DFT results

Within DD-r2SCAN, Cd on Ga's site next to Cd on Ga's site in wurtzite GaN (P63mc) (net spin 3 μB at charge +1 and 2 μB at charge 0) (remark: the spin is unsure; such values missed their lab check) is found to have a photon energy of vertical emission on electron capture at charge +1, if radiative of 2.98 eV and a vertical photoionization energy for hole emission from charge state +1 of 0.71 eV.